First-principles data

PBE+D3(BJ) run on Ag5CuSn6 (P-3m1), -1% biaxial strain in the (0001) plane (remark: doubtful) finished: energy relative to the unstrained cell = 2.027 meV/atom
GGA-PBEsol run on Ag7Cd (Cmmm), +1% biaxial strain in the (010) plane (remark: doubtful) finished: energy relative to the unstrained cell = 1.147 meV/atom